First-principles data

Ba3Mn2O5 (barium manganese oxide) [No. 71]
functional: r2SCAN
remark: not the ground state
calculated bandgap: 0.0 eV

InGa2Te2 (indium gallium telluride) [No. 160]
functional: PET-OMat-S (machine-learned potential)
compression modulus: 31 GPa

Al2Ga3As4Sb [No. 160]
functional: r2SCAN
harmonic average of the effective mass of holes over crystal directions: 0.174 mₑ

magnesium orthovanadate (Mg3V2O8) [No. 64], +1% biaxial strain in the (001) plane
functional: GAM
strain energy E_s: 0.996 meV/atom
mean biaxial stress (tension positive): 1.759 GPa

In2MnZnF6 (indium manganese zinc fluoride) [No. 225], -1% biaxial strain in the (110) plane
functional: PBEsol
remark: without LO-TO splitting
highest phonon wavenumber at q = 0 (without LO–TO splitting): 462 cm-1

Sn2HfGeO8 [No. 35]
functional: PBEsol
remark: without LO-TO splitting
highest phonon wavenumber at q = 0 (without LO–TO splitting): 770 cm-1

CdZnSn2As4 (cadmium zinc tin arsenide) [No. 82], at 4.5 GPa
functional: PET-OMat-S (machine-learned potential)
lowest optical phonon frequency at Γ (imaginary shown as negative): 32.51 cm-1

MoNiSn intermetallic [No. 194]
functional: PBEsol
room-temperature resistivity: 41 μΩ cm